DFT (PBEsol) gives C2 Ge2 Pb1 Si3 (#8) a mean distance between the Pb site and its first-shell neighbors of 2.601 Å.
DFT (PBE) gives C1 Ge2 Pb2 (#8) (on the lattice of Sn2Ge2C) (remark: doubtful: the result may have an error that comes from the set-up or the analysis) a mean distance between the Pb site and its first-shell neighbors of 2.646 Å.
DFT-LDA predicts that C1 Ge3 Pb2 Si2 (#35) (on the lattice of Sn2Si2CGe3) (remark: doubtful: the result may have an error that comes from the set-up or the analysis) has a mean distance between the Pb site and its first-shell neighbors of 2.416 Å.